Within PBEsol on HSE06 geometries, a rhenium dopant on a gallium site in wurtzite gallium nitride (+1 charge state, S = 1/2, symmetry close to Cs) is found to have a N↑ − N↓ summed over all Ga atoms of 0.10 electrons, a N↑ − N↓ summed over all N atoms of 0.23 electrons and a N↑ − N↓ summed over all Re atoms of 0.67 electrons.
Within r²SCAN on HSE06 geometries, Mg on Ga's site next to a vacancy of P in zinc-blende GaP in F-43m (charge -3, spin 1/2, about Cs symmetry) is found to have a N↑ − N↓ summed over all Ga atoms of 0.54 electrons, a N↑ − N↓ summed over all Mg atoms of 0.06 electrons and a N↑ − N↓ summed over all P atoms of 0.40 electrons.